[N12] Cu1 O4 W1 (space group P21/c) (remark: not the ground state): theoretical band-gap energy = 0.00 eV; vs observed: Cu1 O4 W1 (phase not stated): band gap = 2.3 eV (approximate, n-type)
[HSE06] Hf5Bi4 (space group I4/m), (001) surface, 5.7 Å film: theoretical band-gap energy = 0.00 eV